Computed values

Nb_Rh defect 0.2 Å beneath the Al/Rh-terminated (110) surface of RhAl / rev-vdW-DF2 / height of Nb above the clean surface's top atoms: 0.18 Å / displacement of Nb from the lattice site: 0.37 Å / distance from Nb to the nearest Al: 2.70 Å / distance from Nb to the nearest Rh: 2.92 Å / Bader charge of Nb: 0.10 e / largest displacement of a host atom: 0.14 Å